Calculated properties

crystal & symmetry & system & experiment & functional & remark & result \\
\hline
SrMnNiGe$_{2}$ (strontium manganese nickel germanide) & C2 & - & - & PET-OMat-S (machine-learned potential) & - & volume 18.6 Å³/atom \\
Mg$_{3}$Cd$_{5}$S$_{7}$Te & Cm & - & - & M11 & - & calculated bandgap energy 6.95 eV \\
Ni$_{3}$Zn$_{3}$Ga$_{2}$ intermetallic & Pmmm & - & - & HSEsol & - & density of electronic states g(E) within roughly 0.2 eV on either side of the Fermi level 0.283 states/eV per atom \\
Sn$_{4}$STe$_{3}$ & R3m & - & - & MACE-MPA-0 (machine-learned potential) & - & elastic constant C$_{44}$ 23.13 GPa; Hill-averaged Poisson ratio 0.283; longitudinal sound speed in the polycrystalline material 2.860 km s⁻¹; S-wave velocity of the polycrystalline material 1.575 km s⁻¹; Debye temperature (elastic) 164.1 K \\
As4SiS8 & F-43m & at 4.5 GPa & - & DFT-PBEsol & - & directionally averaged hole effective mass (harmonic mean) 0.537 m_e; median optical excitation energy 3.658 eV \\
FePt intermetallic & Pmma & - & FePt (P4/mmm): band gap 0 eV (metallic, no gap) & DFT-HSE06 & - & calculated bandgap energy 0.00 eV \\
CsMg2Hg2As3 & Pmmm & - & - & DFT-r2SCAN & - & volume 27.4 Å³/atom \\
Pd3InSn2 & P-6m2 & at 4 GPa & - & LAK & - & density of electronic states g(E) within roughly 0.2 eV on either side of the Fermi level 0.412 states/eV per atom \\
Ga$_{2}$Al$_{3}$O$_{8}$ (gallium aluminum oxide) & C2/m & ε_[100] = -1%, uniaxial & - & DFT-r2SCAN & - & density of electronic states g(E) within roughly 0.4 eV on either side of the Fermi level 0.378 states/eV per atom; E(ε) − E(0) 0.689 meV/atom; uniaxial stress (tension positive) -2.152 GPa \\
ScTiCu$_{2}$Si$_{2}$ (scandium titanium copper silicide) & P2$_{1}$/m & - & - & SG4 & - & density of electronic states g(E) within roughly 0.4 eV on either side of the Fermi level 0.528 states/eV per atom \\
ZrBiLaBaO$_{6}$ & R3 & - & - & DFT-r2SCAN & - & electron band mass 1.03 m_e \\
V$_{2}$WO$_{8}$ (vanadium tungsten oxide) & P1 & Cm ordered phase, 20% dissimilar pairs & - & DFT-r2SCAN & - & volume 12.9 Å³/atom \\
Pr$_{2}$CrGa$_{2}$ intermetallic & C2/m & - & - & DFT-PBE & - & cell length a 11.29 Å; lattice parameter b 4.478 Å; c lattice constant 10.96 Å; angle between the a and c axes of the conventional cell 119.2 degrees \\
Pd$_{6}$CuAuIn$_{2}$ intermetallic & P-1 & +1.6% (001) biaxial strain & - & DFT-PBEsol & - & density of electronic states g(E) within roughly 0.4 eV on either side of the Fermi level 0.447 states/eV per atom; E(ε) − E(0) 6.753 meV/atom; mean biaxial stress (tension positive) 4.142 GPa \\
TiSn4S8Se2 & C2/m & - & - & PET-OMat-S+D3(BJ) (machine-learned potential) & - & lowest zone-center optical phonon frequency (negative if imaginary) -89.83 cm-1 \\
Rb$_{2}$CuCrCl$_{6}$ (rubidium copper chromium chloride) & P-3m1 & all spins aligned parallel & - & DFT-HSE06 & - & calculated bandgap energy 2.18 eV \\
HfAuSi$_{2}$ (hafnium gold silicide) & P4/nmm & - & - & MS2 & doubtful: it includes the strain energy of another functional's geometry & formation energy from the elements -0.26 eV atom⁻¹ \\
Co$_{6}$Fe$_{3}$Al$_{2}$In intermetallic & Immm & - & - & GAM & - & magnetization M 1.32 μB per atom \\
CH$_{7}$N$_{7}$O$_{4}$ & Pc & external pressure of 1 GPa & - & r2SCAN+D3(BJ) & doubtful & directionally averaged hole effective mass (harmonic mean) 4.318 m_e \\
CoFe & Cmme & - & - & DFT-PBEsol & - & longest Fe–X distance (X = first-shell neighbor) 2.436 Å \\
Ti$_{3}$Fe$_{2}$Pd intermetallic & P4/mmm & +1% (001) biaxial strain & - & MACE-MPA-0 (machine-learned potential) & - & volume 13.9 Å³/atom \\
In2Al2BP5 & Cm & +2.4% biaxial strain in the (010) plane, other dimensions held & - & GW (G0W0 from r2SCAN) & - & calculated bandgap energy 1.56 eV \\
Ta$_{2}$Ru$_{5}$Co intermetallic & P4/mmm & -1.5% (100) biaxial strain & - & DFT-r2SCAN & - & c lattice constant 7.526 Å; D$_{calc}$ 13.77 g/cm³; average nearest-neighbor distance ⟨d$_{NN}$⟩ 2.652 Å; shortest Ru–X distance (X in the first shell) 2.632 Å; longest Ru–X distance (X = first-shell neighbor) 2.754 Å; lattice strain perpendicular to the (100) planes 1.843 % \\
MgGa2GeO6 & R3 & - & - & r2SCAN0 & - & calculated bandgap energy 6.14 eV \\